First-principles data

According to HSE06 hybrid DFT, Sr₆Ca₂N₄Se (R3m) has an E_f of -0.7 eV/atom.